First-principles data

Within PBE0@PBE, ordered HfSn0.5Si0.5O4 in I-4m2 is found to have a calculated band gap of 6.1 eV.

Within r2SCAN+rVV10, Ag7In3 in P3m1 (biaxial ε∥ = -2.25%, (0001) plane) is found to have a calculated band gap of 0.0 eV.

SrSc2Si2 in P4mm was studied in PBE, where its calculated band gap equals 0.4 eV.

Within PBEsol, Sr2HfZrO6 in I4/m (+0.8% biaxial strain in the (001) plane) is found to have a calculated band gap of 3.8 eV.

ordered W0.5Mo0.5PI in Pmc21 was studied in r2SCAN+rVV10, where its calculated band gap equals 0.0 eV.

Within PBE, cubic K2PtBr6 (keeping the K2PtCl6 lattice) is found to have a calculated band gap of 0.8 eV.

As measured, unstrained SrBi2O6 (P-31m) has an optical gap of 1.93 eV (diffuse reflectance). SrBi2O6 in P-31m (-1.5% uniaxial strain along [0001]) was studied in SCAN, where its calculated band gap equals 1.7 eV.

ZnAl6SnN8 in Pm (-4.5% axial strain in the [010] direction) was studied in PBEsol+D3(BJ), where its calculated band gap equals 2.0 eV.

ordered TiS0.25Se1.25Te0.5 in Pm was studied in PBE+D3(BJ), where its calculated band gap equals 0.0 eV.

HfSi2N4 in R3m (-3% biaxial strain in the (11-20) plane) was studied in HSE06@PBE, where its calculated band gap equals 3.3 eV.

ordered Si0.5Ge2.5N4 in Pm (biaxial ε∥ = +2%, (001) plane) was studied in HSE06@PBE, where its calculated band gap equals 3.2 eV.

Within PBE, MnCoAlSn in F-43m is found to have a calculated band gap of 0.0 eV.